Formula  Space group  System  Functional  Result
In2B3N5  I-4m2  -  MACE-MPA-0 (machine-learned potential)  energy of formation -0.24 eV/atom
Ti3Zr2SSe9  P3m1  on the lattice of Hf3Zr2SSe9  HSE06+D3(BJ)  computed smallest direct gap 0.788 eV
Ti2Sn  P63/mmc  -  GGA-PBEsol  elastic constant C33 268.8 GPa; elastic constant C44 54.30 GPa; Poisson's ratio (Hill average) 0.280; longitudinal speed of sound in a polycrystal 5.620 km/s; transverse speed of sound in a polycrystal 3.108 km/s; elastic Debye temperature 395.7 K
tetragonal ZnAc2O4  I4/mmm, no. 139  +1% biaxial strain in the (001) plane, other dimensions held  HSE06+BSE  binding energy of the lowest direct exciton 0.366 eV; refractive index at 589 nm with excitons 2.104